DFT results

DFT-r2SCAN gives Be3HgS4 in Cmmm a calculated band-gap energy of 0.00 eV.